rev-vdW-DF2 predicts that Ge2Al2O5 (P-3m1) has an atomic volume of 11.1 Å3/atom.